DFT results

Task: estimate the PBEsol result for monoclinic GeSn6C (Pm).
Answer: ΔE_f 0.39 eV/atom

Q: What does PET-OMat-S (machine-learned potential) give for rhombohedral Al4Cr3C6 (R-3m)?
A: The ΔE_f is 0.14 eV/atom.